Crystal & Space group & System & Theory & Remark & Result \\
\hline
NiAg & R-3m & (10-10) surface plane, 3.9 Å slab & GGA-PBEsol & doubtful & density of electronic states g(E) within roughly 0.2 eV on either side of the Fermi level 1.513 states/eV per atom \\
FeCoNi & C2/m & - & MACE-MPA-0 (machine-learned potential) & - & lowest optical phonon frequency at Γ (imaginary shown as negative) 98.98 cm⁻¹ \\
CuTaS₃ & Pnma & (001) surface plane, 17.5 Å slab & HSE & - & VBM depth below vacuum 6.2 eV \\
LuInO₃ & R-3 & - & GGA-PBEsol & - & E_f -2.6 eV/atom \\